Simulation summary

Task: estimate the CCSD(T)//PBE0-D3(BJ) result for the gas-phase reaction BMe(OMe)2 → B(OMe)2 + Me (remark: not checked against measurements).
Answer: bond dissociation energy at 298 K (as an enthalpy) 440.8 kJ mol⁻¹

Q: What does ωB97M-V/C-PCM//B3LYP-D4 give for the aqueous cleavage of the Ga-O bond of Ga(OH)2(H2O)-OZn(OH)(H2O)2 (a cluster model of an oxide of In, Ga, Zn or Sn, such as IGZO or ITO) by HF2⁻ (microsolvated by 3 extra waters, 1 mol/L etchant, metal binds the entering ligand first) (remark: this method missed its lab check; the change with temperature is unreliable; the metal has fewer neighbors than in many solids, so may react far more easily than its film; the metal may hold too few waters; ωB97M-V's barriers on metals are below measured ones; forms with a further bridge, which can be much lower, were left out)?
A: The log10 of the Eyring rate constant per bond (s⁻¹) at 80 °C and 1 M etchant is 9.2.

Q: What does DFT-r2SCAN give for the Σ31 (7-32)[11-2] symmetric tilt grain boundary in fcc Al?
A: The site-to-nucleus distance of the largest interstitial site is 2.34 Å.

Q: What does ωB97M-V//ωB97X-D3(BJ) give for the gas-phase dissociation GaCpCl2⁺ (rearranged) → GaCpCl + Cl⁺ (remark: not checked against measurements)?
A: The dissociation energy at 0 K is 8.59 eV.

Q: What does r2SCAN + a Boltzmann size-effect model give for hcp Os (Fuchs–Sondheimer p = 0, no grain-boundary scattering, averaged over orientations)?
A: The thin-film resistivity at 295 K and 5 nm thickness is 13.2 μΩ·cm, the thin-film resistivity at 295 K and 10 nm thickness is 10.3 μΩ·cm, the thin-film resistivity at 295 K and 20 nm thickness is 8.83 μΩ·cm and the thin-film resistivity at 295 K and 50 nm thickness is 7.98 μΩ·cm.

Task: estimate the transition-state theory on HSE06-D3(BJ)//r2SCAN+rVV10 result for the reaction SiH3* + H* → SiH2* + H2(g) (elimination from an adsorbed fragment; the group's H leaves with the other site's H) at two neighbouring atoms of a step's edge (Si-SiH3 and Si-H) on otherwise H-covered 4H-SiC(000-1) with bilayer steps (2.62 nm² cell) (remark: not checked against measurements).
Answer: log10[k(1100 °C)/s⁻¹] 2.9, log10[k(1350 °C)/s⁻¹] 4.7 and log10[k(1600 °C)/s⁻¹] 6.0

Q: What does DFT-HSE06 give for V_O containing one H in a-InGaZnO4 (47 electron-trapping sites sampled, Fermi level at the CBM) (remark: a learned potential made the glass; not checked against measurements)?
A: The percentage of sites whose stable charge state is +1 is 100 %.

Task: estimate the ωB97M-V//ωB97X-D3(BJ) result for gaseous GaMeCl2 (name: dichloro(methyl)gallium).
Answer: contribution of chlorine 3p atomic orbitals to the molecular orbital that loses an electron on vertical ionization 59 %, contribution of carbon 2p atomic orbitals to the molecular orbital that loses an electron on vertical ionization 33 % and r_rms (ionized orbital, vertical ionization) 2.2 Å

Q: What does r2SCAN+rVV10 give for a wurtzite-structured AlN(0001) thin film with molybdenum-terminated MoN(0001) top and bottom electrodes shorted together (8 cation planes thick, NiAs-type MoN strained to fit the film, abrupt single-domain model, at the interface that the polarization points toward) (remark: not checked against measurements)?
A: The areal number density of film Al to electrode Mo contacts is 22.3 per nm², the smallest interatomic separation between film-side Al and electrode-side Mo is 2.77 Å and the ⟨d⟩ of Al(film)–Mo(electrode) contacts is 2.96 Å.

Q: What does rev-vdW-DF2 give for CH3CHO* on Al/Co-terminated CoAl(110)?
A: The ΔE_ZPE upon adsorption is 0 eV, the net atoms-in-molecules (AIM) charge of the adsorbate is -0.97 e, the ΔΦ_ads at an area of 0.91 nm² per adsorbate is -0.51 eV and the highest harmonic wavenumber of the adsorbate is 3024 1/cm.

When Rh (Fm-3m) is measured, the work function is 4.98 eV (thermionic emission).
Task: estimate the DFT-PBEsol result for Rh(701) surface [Fm-3m, No. 225] (off-cut from (100), not reconstructed) (remark: not checked against measurements).
Answer: work function 5.04 eV

Task: estimate the DFT-r2SCAN result for an O atom (bonded to 3 Ga; 2.93 Å from the defect) at an O vacancy holding one H (charge +1; as H on metal; the missing O was bonded to 3 Ga; nearest metals Ga at 1.7 Å, Ga at 2.5 Å, Ga at 2.6 Å, Ga at 3.6 Å and Ga at 3.6 Å) in am-Ga2O3 (remark: not checked against measurements; a learned potential made the glass; includes a lasting rearrangement of the glass; without the cell's charged background, about 0.2 eV higher per unit of positive charge; with the core hole its sign may differ).
Answer: initial-state contribution to the O 1s binding energy shift from the average over O atoms in the defect-free film -0.07 eV and initial-state contribution to the O 1s binding energy shift, referenced to the same atom with no defect present 0.02 eV